Computed values

According to HISS, a near-interface oxygen interstitial in a-HfO$_{2}$/ML-MoS$_{2}$ (0.4 Å into the monolayer MoS2 from interface 1, bonded to 3 Hf at charge +1, bonded to 3 Hf at charge -2) (remark: one site in one model; a metastable level in HSE06; its depth differs with its charge; the same calculation in HSE06 missed its lab check) has a -1/-2 transition energy above the valence-band top of single-layer MoS$_{2}$ of 0.73 eV.
At the rev-vdW-DF2 level, SiFI2 adsorbed on Mo/Si-terminated tetragonal MoSi2(110) shows a shortest Si-Mo distance (adsorbate Si, surface Mo) of 2.46 angstrom, a minimum Si(ads)-Si(surf) bond distance of 2.81 angstrom, a shortest I-Mo distance (adsorbate I, surface Mo) of 2.87 angstrom, a F–Si bond length in the adsorbate of 1.62 angstrom and a maximum Si–I bond distance in the adsorbate of 2.84 angstrom.
According to ωB97M-V/C-PCM//B3LYP-D4, the aqueous cleavage of the Si-N bond of SiF3-NHSi(OH)3 (a cluster model of silicon nitride) by H3PO4 (3 further explicit waters, etchant at 1 mol/L, an alternative to the lowest path found, associative path) (remark: this method missed its lab check; rough, as a constrained structure stands in for a saddle; the vibrations don't confirm a saddle; ωB97M-V's Si-N barriers are far below those from measured etch rates) has a free energy of activation ΔG$_{act}$ (25 °C, max. rise from reactants or any prior minimum) of 41.4 kJ mol⁻¹.
At the r2SCAN level, antipolar orthorhombic (Pbca) HfO2 with uncompensated vacancies on 3.12% of the O sites (clamped to the polar phase's (111) plane at +2% biaxial strain, in its own lowest orientation, Hf32O62 cell) (remark: not checked against measurements) shows a shortest cell edge in the pseudocubic setting of 5.061 angstrom, an intermediate pseudo-cubic cell parameter of 5.081 angstrom and a max(a$_{pc}$, b$_{pc}$, c$_{pc}$) of 5.277 angstrom.